Calculated properties

| compound | space group | system | functional | remark | result |
|---|---|---|---|---|---|
| substitutional F at a lattice site 4.6 Å below the stepped Ir(211) surface | - | - | rev-vdW-DF2 | this method missed its lab check on pure metals | E_sub (F from HF(g) − ½H2(g), Ir to Ir(s)) 4.39 eV |
| amorphous InGaZnO4 of low density (4.75 g/cm³) | - | O atom (bonded to 3 In at 2.07 to 2.14 Å), defect-free, quenched sample 2 | r²SCAN with semicore states | such values missed their lab check; a learned potential made the glass; the sign means little, as η is near 1 | ¹⁷O quadrupole coupling C_Q (eQV_zz/h) -3.72 MHz |
| amorphous In-Ga-O with In:Ga = 2:1 | - | In atom (neighbours O at 2.09, 2.10, 2.16 and 2.16 Å; H at 1.91 Å; nearest metal In at 3.19 Å; 1.91 Å from the defect) at interstitial H (charge -1; as H on metal; nearest metals In at 1.9 Å, In at 1.9 Å, Ga at 2.5 Å, Ga at 2.6 Å and In at 3.2 Å) | HSE06 ΔSCF on r²SCAN geometries | not checked against measurements; a learned potential made the glass; usually not the lowest form at this charge; includes a lasting rearrangement of the glass; without the cell's charged background, about 0.2 eV higher per unit of positive charge | core-electron binding energy shift ΔCEBE of In 3d from the In mean in the defect-free film 0.51 eV |
| one Ir adatom on free-standing monolayer h-BN with a four-atom hole (one N and its three neighbours) whose 6 rim atoms are replaced by O | - | - | r²SCAN+rVV10 | not checked against measurements; assumes that the spin changes freely | energy barrier for passing through the monolayer from the landing site 0.96 eV |
| monoclinic HfO2 | P21/c | La on Hf's site, charge +2, spin 3/2, about C1 symmetry, nucleus: La with 7 O at 2.34 to 2.42 Å, part of the defect, 4.31 Å from the atom with the most spin | HSE06 hybrid DFT | a lower, rearranged state exists | site spin magnetisation (Voronoi-cell integration) 0.039 electrons; integrated s spin density inside the atomic PAW sphere 0.006 electrons; net p-electron spin within the atom's projector augmented-wave sphere 0.027 electrons; Nd↑ − Nd↓ in the atom's PAW sphere 0.004 electrons; f-projected spin magnetization within the atom's PAW sphere 0.006 electrons |
| shorted BaTiO3 FeCAP (P4mm phase, (001) orientation) with RuO2-terminated SrRuO3(001) on both sides | - | 25 cation planes thick, ending in BaO, cubic perovskite SrRuO3 strained to fit the film, abrupt single-domain model, planes counted from the interface that the polarization points away from | r²SCAN+rVV10 | not checked against measurements | avg. cation Bader charge, cation plane no. 13 1.56 e; avg. cation Bader charge, cation plane no. 14 2.30 e; avg. cation Bader charge, cation plane no. 15 1.56 e; avg. cation Bader charge, cation plane no. 16 2.30 e; avg. cation Bader charge, cation plane no. 17 1.56 e; avg. cation Bader charge, cation plane no. 18 2.30 e |
| Ge | - | N_Ge–Sb_Ge pair, at the measured lattice, charge 0, C3v symmetry, atom: the defect's N, with 3 Ge as neighbours | r2SCAN meta-GGA | - | largest wavenumber from the one-atom partial Hessian (rest of the lattice frozen) 544 cm-1; Einstein wavenumber along the intermediate principal axis (all other atoms fixed) 543 cm-1; Einstein-oscillator wavenumber ν̃_E for one atom vibrating along its axis of smallest force constant in an otherwise rigid lattice 223 cm-1 |
| SiMe4 adsorbed on Si(100)-(2×1), with one OH and one H on each dimer, and every OH on the same side of the row | - | molecular adsorption, coverage 0.85 nm⁻² | rev-vdW-DF2//r²SCAN+rVV10 | not checked against measurements | Ead (negative values indicate attraction to the surface) -0.36 eV |
| interstitial O in a stack of amorphous Al2O3 between W(110) electrodes | - | 1.5 Å from the electrode's outer plane at interface 2, 8.8×10¹³ per cm² | r2SCAN meta-GGA | one site in one model; unstable Bader basins | Bader electron transfer from the defect to the electrode -1.12; Bader charge on O -1.38 e |
| gallium nitride GaN | - | As_N–V_N pair, charge state +3 | r2SCAN meta-GGA | - | Bader atomic charge at a single Ga site (distance to defect centre: 1.7 Å) 1.23 e; Bader atomic charge at a single Ga site (distance to defect centre: 2.5 Å) 1.47 e; Ga Bader charge (mean of 2 atoms, 2.8 Å from defect centre) 1.50 e; Bader atomic charge at a single N site (distance to defect centre: 2.9 Å) -1.58 e; Ga Bader charge (mean of 2 atoms, 3.4 Å from defect centre) 1.44 e; N Bader charge (mean of 2 atoms, 3.5 Å from defect centre) -1.58 e |
| a 3-atom Cu cluster on bare InP(110) | - | unreacted with the surface | DFT (PBEsol) | the same calculation in r2SCAN+rVV10 missed its lab check; may include a change of the surface itself; an atom lies within the surface; rests on an intact structure that is metastable against reacting with the surface; the flat form isn't level | energy of the heaped or upright form less the flat-lying form 0.21 eV |
| interstitial O near the interface of amorphous Al2O3 on amorphous InGaZn4O7 | - | 0.6 Å into the amorphous InGaZn4O7 from interface 2, bonded to 1 In + 1 O + 1 Zn at charge 0, bonded to 1 Al + 2 In + 1 Zn at charge -2 | r2SCAN meta-GGA | one site in one model; not converged with the cell's size; the same calculation in HSE06 missed its lab check | effective correlation energy U for defect charge q = -1 -0.11 eV |
| amorphous SiO2 with 4.1 OH per nm² | - | reaction O-H* + hexyne → O-(hexyne·H)* (hexyne = 3-hexyne), 1.45 nm² cell, gas at 10 Pa | transition-state theory on ωB97M-V//r²SCAN+rVV10 | r2SCAN+rVV10 missed its lab check on sticking probabilities; one patch of a glass that a learned potential made; the slab has a lower form | activation energy of the reaction from the adsorbed state, from the local Arrhenius slope at 250 °C 1.73 eV; log k (base 10, k in s⁻¹) for the surface reaction from the adsorbed state at 250 °C -5.7; base-10 logarithm of the reverse rate coefficient in s⁻¹ at 250 °C -9.7; base-10 logarithm of the reactive sticking coefficient, 250 °C -15.0 |
| Ta | Im-3m | freestanding nanowire (growth direction [110], diameter 1.09 nm), periodic cell containing 24 atoms | RPBE on rescaled r²SCAN geometries | this method missed its lab check on elements' work functions | WF 3.54 eV |
| a-In–Ga–Zn–O with cation ratio In:Ga:Zn = 1:3:6 | - | O atom (bonded to 1 In, 1 Ga and 2 Zn; 3.30 Å from the defect) at an O vacancy holding one H (charge -1; as H on metal; the missing O was bonded to 1 Ga and 3 Zn; nearest metals Ga at 1.7 Å, Zn at 2.0 Å, Zn at 2.7 Å, Zn at 3.1 Å and Zn at 3.2 Å) | r2SCAN meta-GGA | not checked against measurements; a learned potential made the glass; it may ionize in a larger cell; metals trap two of the electrons, and in HSE06 such forms are almost never as stable as charge +1; without the cell's charged background, about 0.2 eV higher per unit of positive charge; with the core hole its sign may differ | initial-state O 1s core-level binding energy shift relative to the O average in the defect-free film 0.15 eV; defect-induced initial-state shift in the O 1s binding energy of the same atom 0.20 eV |
| amorphous In-Ga-O with In:Ga = 1:2 | - | O vacancy holding one H (charge 0; as H on metal; the missing O was bonded to 2 Ga; nearest metals Ga at 1.6 Å, Ga at 1.9 Å, Ga at 2.6 Å, In at 3.2 Å and Ga at 3.5 Å) | HSE06 hybrid DFT | not checked against measurements; a learned potential made the glass; it may ionize in a larger cell | energy relative to the average of the two neighboring charge states (positive if this form is never stable) 0.38 eV |
| Si–Sn bond cleavage in SiH3-SnH3 (a cluster model of SiGeSn) by HF in aqueous solution | - | microsolvated by 3 extra waters, 1 mol/L etchant, associative route | ωB97M-V/C-PCM//B3LYP-D4 | this method missed its lab check; rough, as its top isn't a saddle | overall free-energy barrier ΔG‡ (25 °C, largest climb from the reactants or any earlier minimum) 89.5 kJ/mol; lg(k/s⁻¹) per bond from Eyring theory at 25 °C and c(etchant) = 1 mol/L -2.9 |
| wurtzite AlN | P63mc | Si on Al's site next to interstitial N, in its lowest form at each charge | HSE06 hybrid DFT | not checked against measurements | change in defect formation energy at -1.5% volumetric strain under hydrostatic deformation, charge state 0 139 meV; change in defect formation energy at +1.5% volumetric strain under hydrostatic deformation, charge state 0 -135 meV; ΔE_form (-2% biaxial strain, (001) plane, q = 0) 362 meV; ΔE_form (+2% biaxial strain, (001) plane, q = 0) -408 meV; strain-induced shift in formation energy for the lowest-energy defect orientation, uniaxial stress along [100], -1% strain, q = 0 -32 meV; strain-induced shift in formation energy for the lowest-energy defect orientation, uniaxial stress along [100], +1% strain, q = 0 -125 meV |
| rhodium cluster (n = 4) on a monolayer MoTe2 support | - | lowest in energy among the heaped or upright isomers | r²SCAN+rVV10 | - | minimum Rh–Rh distance within the cluster 2.40 angstrom; d_min to surface Te 2.48 angstrom; Bader net charge on the supported cluster (positive = electron-deficient) -0.80 e; Σm_Hirshfeld over the cluster atoms (spin only) 1.6 μB; E_adh, frozen free-cluster reference (positive = bound) 7.80 eV |
| gas-phase reaction SnF4(AsH3) → SnF4 + AsH3 | - | - | a collision-limit estimate on ωB97M-V//PBE0-D3(BJ) | not checked against measurements | log10(k∞,max/s⁻¹) at 200 °C 12.2; log10(k∞,max/s⁻¹) at 300 °C 13.0 |
| gas-phase dissociation SnHEt3 → SnHEt2 + C2H5 | - | - | PBE0-D3(BJ)//ωB97X-D3(BJ) | not checked against measurements | bond dissociation energy at 0 K 2.63 eV |
| the gas-phase reaction SiCl3CH3 → SiCl2CH2 + HCl | - | - | transition-state theory on CCSD(T)//PBE0-D3(BJ) with Lindemann falloff | the same calculation in ωB97M-V missed its lab check on main-group rates | log10 k (s⁻¹) at 300 °C in 100 Pa N2 -17.9 |
| a-In–Ga–Zn–O with cation ratio In:Ga:Zn = 3:1:2 | - | O atom (bonded to 3 In and 1 Zn; 2.81 Å from the defect) at an O vacancy holding one H (charge +1; as H on metal; the missing O was bonded to 4 In; nearest metals In at 2.1 Å, In at 2.3 Å, In at 2.3 Å, In at 2.5 Å and Ga at 3.5 Å) | r2SCAN meta-GGA | not checked against measurements; a learned potential made the glass; without the cell's charged background, about 0.2 eV higher per unit of positive charge; with the core hole its sign may differ | initial-state O 1s core-level binding energy shift relative to the O average in the defect-free film 0.08 eV; defect-induced initial-state shift in the O 1s binding energy of the same atom 0.18 eV |
| bare (111) face of copper | - | (cyclopentadienyl)tris(dimethylamido)hafnium adsorbed on a full inhibitor layer of pyridine (bound by pyridine → C5H4N* + ½ H2; 4.7 per nm²), less one molecule per cell,, lateral cell area 1.48 nm², under 10 Pa of gas | transition-state theory on optB88-vdW//r²SCAN+rVV10 | not checked against measurements; with estimated vibrations | log₁₀ of the equilibrium fractional surface coverage of the undissociated molecule at 250 °C, reactions excluded -5.4 |
| Si–O bond cleavage in Si(OH)2F-OSiH3 (a cluster model of SiO2) by aqueous F⁻ in the presence of NH4⁺ | - | microsolvated by 3 additional H2O, c(preassociated etchant) = 1 mol/L, associative path | ωB97M-V/C-PCM//B3LYP-D4 | this method missed its lab check | overall free-energy barrier ΔG‡ (25 °C, largest climb from the reactants or any earlier minimum) 57.5 kJ/mol; common logarithm of the transition-state theory (TST) rate per bond per second with 1 molar pre-associated etchant at 25 °C 2.7 |
| clean Si(001)-(2×1) | - | reaction SiH4(g) → SiH3* + H* (dissociative adsorption; SiH3 goes to the C atom and H to the Si atom) at the two atoms of one dimer (bare Si and bare C), cell cross-section 2.36 nm² parallel to the surface | transition-state theory on rev-vdW-DF2//r²SCAN+rVV10 | r2SCAN+rVV10 missed its lab check on barriers | log10 r (r in s⁻¹ per free site), from the gas phase at 1 Torr and 400 °C 3.1; log10 r (r in s⁻¹ per free site), from the gas phase at 1 Torr and 600 °C 3.0; log10 r (r in s⁻¹ per free site), from the gas phase at 1 Torr and 800 °C 3.0; log10 r (r in s⁻¹ per free site), from the gas phase at 1 Torr and 1000 °C 3.1; log10 k_ads→TS (k in s⁻¹) at 400 °C 10.8 |
| AlH3(N(CH3)3) adsorbed on Al/Ni-terminated NiAl(110) precovered with 3.7 (Cp) per nm² | - | 1.64 nm² of surface per periodic cell | r²SCAN+rVV10//rev-vdW-DF2 | the same calculation in rev-vdW-DF2 missed its lab check on clean surfaces | adsorption energy, with more negative values meaning stronger binding -1.16 eV |
| defect of charge +2 consisting of holes self-trapped as a peroxide in an amorphous oxide of indium, gallium and zinc in the atomic ratio 3:1:1 | - | charge +2, as a peroxide ion, with O bonded to In at 2.20 Å, In at 2.34 Å, and O bonded to Ga at 1.87 Å, In at 2.35 Å | r2SCAN meta-GGA | a learned potential made the glass; the holes would rather be in the valence band | O–O bond distance 1.490 angstrom; highest harmonic vibrational frequency of the defect atoms (host fixed) 856 cm-1; ⟨q_Bader⟩ of those O atoms -0.71 e |
| Co(0001) (clean surface) | - | ordered monolayer of the thiol C11H24S (R-SH → RS* + ½ H2, R = undecyl), Γ = 4.76 molecules nm⁻², 1/cell | optB88-vdW on rev-vdW-DF2 geometries | not checked against measurements | per-molecule reaction energy ΔEr (from the uncoated surface and gaseous reactant, ΔEr < 0 favorable) -2.87 eV |
| SiCl2 adsorbed on Si-terminated t-WSi2(112) | - | - | detailed balance with unit sticking on RPBE//rev-vdW-DF2 | the same calculation in rev-vdW-DF2 missed its lab check on binding energies | log10 k_des(200 °C) in s⁻¹ 2.4; log10 k_des(300 °C) in s⁻¹ 4.9; log10 k_des(400 °C) in s⁻¹ 6.7 |
| elementary step SiHI3* → SiI3* + H* on the Si-terminated (210) surface of TiSi (cell with b < c < a) | - | - | optB88-vdW//rev-vdW-DF2 | not checked against measurements; an adsorbate has partly split | energy of reaction with all species adsorbed separately -0.35 eV |
| amorphous Si3N4 with 4.3 NH2 and 4.3 NH per nm² | - | bis(ethylcyclopentadienyl)ruthenium adsorbed on a full inhibitor layer of dichlorodimethylsilane (bound by SiMe2Cl2 + H* → SiC2H6Cl* + HCl; 2.6 per nm²), 1.16 nm² cell | transition-state theory on HSE06-D3(BJ)//r²SCAN+rVV10 | not checked against measurements; one patch of a glass that a learned potential made; the slab has a lower form; with estimated vibrations | Arrhenius parameter Ea of molecular desorption at 250 °C 0.78 eV; base-10 logarithm of the rate constant for desorption of the intact molecule in s⁻¹ at 150 °C 9.0; base-10 logarithm of the rate constant for desorption of the intact molecule in s⁻¹ at 250 °C 10.8; base-10 logarithm of the rate constant for desorption of the intact molecule in s⁻¹ at 350 °C 12.0 |